First-principles data

## hydrogen-free a-SiOC containing 9 at.% carbon (Si₄₂C₁₀O₆₄ cell), reaction Si-O + H2O → Si-OH + H-O of one molecule with one Si-O bond, attack on Si bonded to 3 O and 1 C, cleaving one typical 1.63 Å bond to O that bridges 2 Si at 139°
PBE0-D3(BJ) on r2SCAN+rVV10 geometries results
remark: the same calculation in r2SCAN+rVV10 missed its lab check on reaction energies; the glass is a bond-switching model; other bonds change too
reaction energy ΔE referenced to the isolated molecule and the bare glass, negative if favorable: 0.37 eV

## CH₃CH(C)CH₃* dissociation to CH₃C(C)CH₃* + H* on the NiAl(110) surface exposing both Al and Ni
r2SCAN+rVV10//rev-vdW-DF2 results
remark: not checked against measurements
ΔE of reaction with adsorbates at infinite separation: 0.04 eV